r²SCAN+rVV10 run on Be3Po2Te2Zn in #6 finished: calculated density = 6.34 g/cm³, energy above the convex hull of competing phases = 32 meV atom⁻¹, E_coh = 3.20 eV/atom